First-principles data

| Formula | Symmetry | System | experimental value | Method | Remark | Result |
|---|---|---|---|---|---|---|
| cubic calcium fluoride | Fm-3m, #225 | oxygen incorporated on the fluorine sublattice (O_F), sublattice concentration 1/32 | - | DFT (r2SCAN) | - | net spin moment of the cell 1 μB; largest spin moment on one atom 0.842 μB |
| VGe2Sb | R3m | - | - | DFT-PBEsol | - | density of states within about 0.2 eV of the Fermi level 0.751 states/eV per atom; mean Fermi velocity 2.529 10⁵ m/s |
| AuGa intermetallic | - | slab cut parallel to the (001) plane, thickness: approx. 13 Å | - | RPBE | - | work function 4.1 eV |
| ZrSiO4 | P2 | - | - | DFT-PBE | - | electron effective mass 0.63 electron masses |
| cubic ScTaMo4 intermetallic | F-43m, #216 | zirconium incorporated on the scandium sublattice (Zr_Sc), sublattice concentration 1/4 | - | rVV10 | - | density of states within about 0.4 eV of the Fermi level 0.591 states/eV per atom |
| orthorhombic platinum palladium silicide (PtPdSi2) | Pmc21, #26 | arsenic incorporated on the silicon sublattice (As_Si) (next to 4 Pd, 2 Pt and 2 Si), ε_biaxial = +2.4%, strain plane (010) in the ordered-cell basis, As doping level 25% | - | DFT-PBEsol | - | density of states within about 0.4 eV of the Fermi level 0.326 states/eV per atom |
| trigonal lanthanum scandium indium nitride (La3Sc2InN6) | P3m1, #156 | neutral nitrogen vacancy (V_N) (site 1 of 6), 36-atom cell, chemical potentials of the pure elements | - | DFT-PBE | - | formation energy 0.9 eV |
| Sb2Se3 | - | I substituting for Se (site 1 of 3) in a sheet, 16.7% I | - | hybrid DFT (HSE06) | doubtful | theoretical widest gap near the Fermi level 0.535 eV |
| orthorhombic B4C2La | Amm2, #38 | hafnium incorporated on the lanthanum sublattice (Hf_La), sublattice concentration 1/4 | - | DFT-PBE | - | density of states within about 0.4 eV of the Fermi level 0.189 states/eV per atom |
| rock-salt zirconium mononitride(0 0 1) surface | Fm-3m, #225 | 4.6 Å thick film | ZrN (Fm-3m): work function = 3.9 eV | RPBE | - | work function 1.7 eV |
| tetragonal chromium titanium zirconium nitride (CrTi3ZrN5) | I4mm, #107 | (1 1 0) surface, 8.6 Å thick film | - | hybrid DFT (HSE06) | - | magnetic moment 0.3 μB per atom |
| trigonal tantalum niobium nitride (TaNbN2) | P-3m1, #164 | (10-10) surface, 7.6 Å thick film | - | DFT-PBE | - | surface energy 2.1 J/m² |